According to HSE06-D3(BJ)//r2SCAN+rVV10, the reaction Ge2H6(g) → Ge2H5* + H* (dissociative adsorption) at the two atoms of one dimer (bare Si and bare Si) on otherwise Cl-terminated Si(001)-(2×1) (A$_{cell}$ = 2.36 nm²) (remark: not checked against measurements) has a pre-reaction adsorption energy (negative = energetically favorable) of -0.95 eV and an E$_{rxn}$ of the product vs. separated reactants of -2.89 eV.